Task: estimate the RPA, on RPBE's structures result for the (0001) surface of CsPtIr2Te6 (P-31m) (sites: 1) (remark: relaxed again to a volume 10% larger than its try's).
Answer: OOH adsorption energy (RPA) 3.81 eV